Calculated properties

compound, symmetry, system, method, remark, mass-weighted displacement ΔQ between the charge states (0/-1) [amu^½ Å], largest displacement of an atom between the charge states (0/-1) [Å]
alpha-quartz SiO2, "P3_221, #154", "Au at an interstitial site, N↑ − N↓ equivalent to 1 μB at q = 0 and 0 μB at q = -1, higher-lying local minimum at q = 0", HISS, one charge is never the lowest (negative U), 3.16, 0.24